Calculated properties

## the reaction Ru(C2H5)Cp(CO)2* → Ru(C2H4)Cp(CO)2* + H* on Ru(10-15) precovered with 8.9 O per nm², 1.69 nm² cell
rev-vdW-DF2 results
remark: this method missed its lab check on clean surfaces' barriers; the layer has a lower arrangement that the search missed; the layer rearranges into a higher form than its reference, and a lower one may exist; the search may have missed a lower arrangement of the layer; it binds differently on the clean surface; further bonds break past the saddle
energy of the transition state less that on the clean surface, both relative to the gas: 1.75 eV

## SiH3N(CH3)2* dissociation to N(CH3)2* and SiH3* on Si-precovered, Si-terminated Mo3Si(110) (8.9 added atoms/nm²), surface cell area 1.35 nm²
rev-vdW-DF2 results
remark: this method missed its lab check on clean surfaces' barriers; it binds differently on the clean surface
energy of the transition state less that on the clean surface, both relative to the gas: -0.04 eV

## the reaction MoO2(acac)2* → MoO2(CH3C(O)CC(CH3)O)(acac)* + H* on Mo(110) precovered with 14.3 Zn per nm², 1.75 nm² cell, acac: acetylacetonate
r2SCAN+rVV10//rev-vdW-DF2 results
remark: the same calculation in rev-vdW-DF2 missed its lab check on clean surfaces' barriers; it binds differently on the clean surface
energy of the transition state less that on the clean surface, both relative to the gas: 5.76 eV

## reaction Ir(C2H4)2(Cp)* → Ir(C2H4)2* + (Cp)* on Ir(211) precovered with 5.5 H per nm², surface cell area 1.82 nm²
optB88-vdW//rev-vdW-DF2 results
remark: the same calculation in rev-vdW-DF2 missed its lab check on clean surfaces' barriers; the barrier may be far too high, as the path may not begin at the reactant's lowest pose; the clean surface was searched harder than the layer
energy of the transition state less that on the clean surface, both relative to the gas: 3.14 eV

## HCOOH* → HCOO* + H* on Rh(111) at an hfac precoverage of 1.3 nm⁻², 1.57 nm² cell, hfac: hexafluoroacetylacetonate
rev-vdW-DF2 results
remark: this method missed its lab check on clean surfaces' barriers; the clean surface's value is doubtful; the clean surface's cell may differ in width
energy of the transition state less that on the clean surface, both relative to the gas: -0.09 eV

## reaction Ru(chd)(CO)3* → Ru(cyclo[CH2CHCHCHCHCH])(CO)3* + H* on Al-terminated RuAl(100) precovered with 1.2 chd per nm², 1.61 nm² cell, chd: 1,3-cyclohexadiene
r2SCAN+rVV10//rev-vdW-DF2 results
remark: the same calculation in rev-vdW-DF2 missed its lab check on clean surfaces' barriers; it binds differently on the clean surface
energy of the transition state less that on the clean surface, both relative to the gas: 0.56 eV

## the reaction MoF6* → MoF5* + F* on Si-terminated tetragonal MoSi2(112) precovered with 19.4 Mo per nm², 1.24 nm² cell
RPBE//rev-vdW-DF2 results
remark: it binds differently on the clean surface; the clean surface's value is doubtful; further bonds break past the saddle
energy of the transition state less that on the clean surface, both relative to the gas: -2.38 eV

## reaction SiH4* + Cl* → SiH3* + HCl* on Ni/Si-terminated NiSi(111) precovered with 6.9 Cl per nm², surface cell area 1.16 nm²
optB88-vdW//rev-vdW-DF2 results
remark: the same calculation in rev-vdW-DF2 missed its lab check on clean surfaces' barriers; the surface itself rearranges; DFT didn't follow the whole path; it binds differently on the clean surface
energy of the transition state less that on the clean surface, both relative to the gas: 1.09 eV

## elementary step PtF4* → PtF3* + F* on the Pt-precovered (12.7 per nm²) Si-terminated PtSi(011) surface, axes b < a < c, surface cell area 1.58 nm²
rev-vdW-DF2 results
remark: this method missed its lab check on clean surfaces' barriers; the layer has a lower arrangement that the search missed; the surface itself rearranges; counts from the reactant's rearranged layer; the top may be too high, as its layer is in a higher form than the reactant's; the layer is metastable
energy of the transition state less that on the clean surface, both relative to the gas: 1.84 eV

## reaction Si3H8* → SiH3SiH2* + SiH3* on Co/Si-terminated CoSi(100) precovered with 1.9 (Cp) per nm², surface cell area 1.56 nm²
optB88-vdW//rev-vdW-DF2 results
remark: the same calculation in rev-vdW-DF2 missed its lab check on clean surfaces' barriers; the clean surface's cell may differ in width
energy of the transition state less that on the clean surface, both relative to the gas: 0.32 eV

## the reaction N(CH3)2* → CH3NCH2* + H* on Al-terminated θ-CuAl2(001) precovered with 13.7 O per nm², 1.46 nm² cell
r2SCAN+rVV10//rev-vdW-DF2 results
remark: the same calculation in rev-vdW-DF2 missed its lab check on clean surfaces' barriers; the layer has a lower arrangement that the search missed; the barrier may be too high, as the path starts above the reactants' lowest state; the surface itself rearranges; counts from the reactant's rearranged layer; the top may be too high, as its layer is in a higher form than the reactant's; may include a further rebuilding of the surface
energy of the transition state less that on the clean surface, both relative to the gas: -0.09 eV

## the reaction AlH(CH3)2* → Al(CH3)2* + H* on Al/Ni-terminated NiAl(110) precovered with 1.2 iPr-dad per nm², 1.64 nm² cell, iPr-dad: 1,4-diisopropyl-1,4-diazabutadiene
RPBE//rev-vdW-DF2 results
remark: the clean surface's cell may differ in width
energy of the transition state less that on the clean surface, both relative to the gas: 0.37 eV

## dissociation of adsorbed SiH3Cl into adsorbed SiH2Cl and H on the I-covered, Si-terminated NbSi2(10-12) surface (5.2 I nm⁻²), surface cell area 1.53 nm²
rev-vdW-DF2 results
remark: this method missed its lab check on clean surfaces' barriers; the saddle has no imaginary mode on a rigid slab; the layer rearranges into a higher form than its reference, and a lower one may exist; getting through the layer probably has a higher barrier; it binds differently on the clean surface
energy of the transition state less that on the clean surface, both relative to the gas: 0.66 eV

## decomposition of surface-bound SiH3Cl to surface-bound SiH2Cl and H on Si-terminated MnP-type RhSi(011) (b < a < c) bearing a F precoverage of 10.1 per nm², surface cell area 1.58 nm²
r2SCAN+rVV10//rev-vdW-DF2 results
remark: the same calculation in rev-vdW-DF2 missed its lab check on clean surfaces' barriers; the layer has a lower arrangement that the search missed; the saddle has no imaginary mode on a rigid slab; the surface itself rearranges; counts from the reactant's rearranged layer; may include a further rebuilding of the surface; the saddle is mainly another motion than the bond's breaking; it binds differently on the clean surface
energy of the transition state less that on the clean surface, both relative to the gas: -0.06 eV

## surface reaction Ta(CH3)3Cl2* → Ta(CH2)(CH3)2Cl2* + H* on aluminum-terminated Al3Ta(110) precovered with 3.6 CH3CH(CH2)CH3/nm², surface cell area 1.4 nm²
rev-vdW-DF2 results
remark: this method missed its lab check on clean surfaces' barriers; the layer rearranges into a higher form than its reference, and a lower one may exist; it binds differently on the clean surface
energy of the transition state less that on the clean surface, both relative to the gas: 1.12 eV

## the reaction H2* + Cl* → HCl* + H* on Al/Sc-terminated Al3Sc(111) precovered with 8.6 Cl per nm², 1.16 nm² cell
RPBE//rev-vdW-DF2 results
remark: it binds differently on the clean surface
energy of the transition state less that on the clean surface, both relative to the gas: 1.10 eV